Q: What does r2SCAN give for tetragonal PbHg2ZnS4 [I-42m] (fixed CdHg2ZnS4 cell) (remark: without LO-TO splitting)?
A: The highest zone-center phonon is 336 cm-1.

Q: What does N12 give for rhombohedral NaGeP [R3m] (remark: without LO-TO splitting)?
A: The highest zone-center phonon is 367 cm-1.

Task: estimate the r2SCAN result for trigonal ScCuSe2 [P-3m1] (remark: without LO-TO splitting).
Answer: highest zone-center phonon 277 cm-1

Q: What does r2SCAN give for monoclinic In2Ti2O7 [C2/m] (biaxially strained by -1% in the (001) plane) (remark: without LO-TO splitting)?
A: The highest zone-center phonon is 893 cm-1.